We ran CCSD(T) embedded in RPA+ on Be migration by the interstitial mechanism in AlAs (zinc-blende, charge +2) and found that its migration barrier (in all three dimensions) is 1.04 eV.
We ran r2SCAN meta-GGA on C migration by the interstitial mechanism in TiO2 (I41/amd) (anatase, charge +4) and found that its migration barrier (in all three dimensions) is 1.41 eV.
When V_Mg migration in Cd1 Mg2 Se2 Te1 (Cmc21) (ion charge: 2, path: the easiest) is calculated with HSE06 on a learned potential's paths, the migration barrier is 0.77 eV.
We ran r2SCAN meta-GGA on interstitial bromine (Br_i) diffusion in C1 Si1 (P63mc) (4H, singly negative) and found that its migration barrier (within the (0 0 1) plane) is 0.98 eV and its upper bound on the migration barrier (in all three dimensions) is 1.80 eV.
We ran RPA+ on HSE06's orbitals on interstitial sodium (Na_i) diffusion in Al5 O12 Y3 (garnet, singly positive) (remark: this method missed its lab check) and found that its migration barrier (along [1 -1 1]) is 0.42 eV.
When vacancy-mediated sulfur diffusion on the oxygen sublattice in O2 Zr1 (P21/c) (monoclinic, doubly positive) is calculated with r2SCAN meta-GGA, the migration barrier (within the (1 0 0) plane) is 2.34 eV and the upper bound on the migration barrier (in all three dimensions) is 2.42 eV.
When interstitial gold (Au_i) diffusion in S1 Zn1 (zinc-blende, singly positive) is calculated with HSE06 hybrid DFT (remark: this method missed its lab check), the migration barrier (in all three dimensions) is 0.67 eV.
When Be migration by the vacancy mechanism in Al2O3 (C2/m) (θ-phase, on Al's site, paired with a vacancy of Al, charge -4) is calculated with HSE06 hybrid DFT (remark: The guest and the vacancy have formal charges of one sign, so they may repel, and be kept together only by the definition), the migration barrier (along [0 1 0]) is 2.30 eV and the top of the highest hop in which the guest moves is 1.87 eV.
When Ag migration by the interstitial mechanism in AgAlTe2 (I-42d) (charge: 1, path: the easiest) is calculated with r²SCAN+rVV10 on a learned potential's paths, the migration barrier is 0.16 eV.
When vacancy-mediated niobium diffusion on the tantalum sublattice in C1 Ta1 (Fm-3m) (rock-salt) is calculated with r2SCAN meta-GGA, the migration barrier (in all three dimensions) is 5.33 eV and the top of the highest hop in which the guest moves is 5.19 eV.
We ran r2SCAN meta-GGA on Ti migration by the interstitial mechanism in BAs (F-43m) (zinc-blende, charge +1, unpaired electrons: 3) (remark: If the spin changes on the way, to 1 unpaired electrons, the barrier in r2SCAN could be as low as 2.75 eV; If the spin changes on the way, to 1 unpaired electrons, the barrier in HSE06 could be as low as 2.76 eV) and found that its migration barrier (in all three dimensions) is 3.35 eV.
When interstitial copper (Cu_i) diffusion in In2 O3 (bixbyite, singly positive) is calculated with RPA+ on r²SCAN's orbitals (remark: this method missed its lab check), the migration barrier (in all three dimensions) is 0.34 eV.
When Mg migration by the interstitial mechanism in HfO2 (polar orthorhombic, charge +2) is calculated with CCSD(T) embedded in RPA+ (remark: this method missed its lab check), the migration barrier (along [0 0 1]) is 2.34 eV.
We ran CCSD(T) embedded in RPA+ on interstitial lithium (Li_i) diffusion in Ge1 O2 (α-quartz, singly positive) (remark: this method missed its lab check) and found that its migration barrier (along [0 0 1]) is 0.19 eV.
When Ru migration by the interstitial mechanism in InGaAs2 (ordered zinc-blende, charge +1, unpaired electrons: 1) is calculated with HSE06 hybrid DFT (remark: The search reached its limit of time before it had tried every likely hop, so a lower path is likelier than usual), the migration barrier (within the (0 0 1) plane) is 0.57 eV.
When interstitial zinc (Zn_i) diffusion in O2 Sn1 (P42/mnm) (rutile, doubly positive) is calculated with HSE06 hybrid DFT (remark: The lowest form's or the saddle's largest moves, in the smaller cell and then in HSE06, add up to over 0.8 Å, so HSE06's value is less sure), the migration barrier (along [0 0 1]) is 0.02 eV.